CdSe (space group F-43m), in tension along [110], other stresses relaxed by r2SCAN meta-GGA -> strain energy (at 1% tensile strain) 0.4 meV/atom, strain energy (at 2.5% tensile strain) 2.4 meV/atom, strain energy (at 5% tensile strain) 9.1 meV/atom, strain energy (at 7.5% tensile strain) 19.7 meV/atom, strain energy (at 10% tensile strain) 33.4 meV/atom, strain energy (at 12.5% tensile strain) 49.5 meV/atom
TiN (space group Fm-3m), ordered alloy with Al on 1 of 8 Ti sites, neutral Ti7AlN8 cell of symmetry Fm-3m, in tension along [100], other stresses relaxed by r2SCAN meta-GGA -> strain energy (at 1% tensile strain) 1.6 meV/atom, strain energy (at 2.5% tensile strain) 9.0 meV/atom, strain energy (at 5% tensile strain) 32.5 meV/atom, strain energy (at 7.5% tensile strain) 66.1 meV/atom, strain energy (at 10% tensile strain) 106.7 meV/atom, strain energy (at 12.5% tensile strain) 151.6 meV/atom
ZrN (space group Fm-3m), isotropic in-plane tensile strain, (110) orientation, out-of-plane lattice spacing optimized by r2SCAN meta-GGA -> strain energy (at 0.8% biaxial strain) 2.4 meV/atom, strain energy (at 2% biaxial strain) 14.4 meV/atom, strain energy (at 4% biaxial strain) 55.7 meV/atom, strain energy (at 6% biaxial strain) 122.0 meV/atom, strain energy (at 8% biaxial strain) 210.1 meV/atom
Co (space group P63/mmc), strained along the (11-20) plane normal, no lateral cell relaxation by DFT (PBEsol) -> strain energy (at 1.2% tensile strain) 1.9 meV/atom, strain energy (at 3% tensile strain) 11.1 meV/atom, strain energy (at 6% tensile strain) 39.9 meV/atom, strain energy (at 9% tensile strain) 80.9 meV/atom
Y2O3 (space group Ia-3), bixbyite-type structure, in shear on (011) along [100], other stresses relaxed by r2SCAN meta-GGA -> strain energy (at 1.4% shear strain) 0.7 meV/atom, strain energy (at 3.5% shear strain) 4.3 meV/atom, strain energy (at 7% shear strain) 17.0 meV/atom, strain energy (at 10.5% shear strain) 38.0 meV/atom, strain energy (at 14% shear strain) 67.1 meV/atom, strain energy (at 17.5% shear strain) 104.2 meV/atom
SiO2 (space group P41212), low-cristobalite structure, sheared along [100] on the (010) plane, other five stress components relaxed by r2SCAN meta-GGA (remark: past the peak, where the crystal may have given way; past the first instability in r2SCAN) -> strain energy (at 56.9% shear strain) 420.3 meV/atom